Computed values

- In₂LaNaCl₆ (R3): DD-RSH-CAM calculated direct band gap 5.764 eV
- CdO (Fm-3m), -1.6% uniaxial strain along [001]: DFT-HSE06 calculated direct band gap 2.272 eV, E_strain 1.433 meV per atom, uniaxial normal stress (compression negative) -2.243 GPa [expt.: unstrained CdO (Fm-3m): smallest direct gap = 2.28 eV]